r2SCAN run on orthorhombic zirconium manganese silicide (Zr₃MnSi₂) [Pnma] finished: volume = 18.0 Å³/atom
r2SCAN run on cubic intermetallic La₄PtAg [F4̄3m] finished: volume = 30.3 Å³/atom
r2SCAN run on SrMgF4 [I41/a] finished: mean Bader basin volume (Sr) = 15.9 Å³, mean Bader basin volume (Mg) = 5.0 Å³, mean Bader basin volume (F) = 16.0 Å³
HSE06 run on orthorhombic potassium cobalt hydride (K₃CoH₆) [Pnma] finished: computed least direct gap = 4.27 eV, computed band gap with spin-orbit coupling = 4.23 eV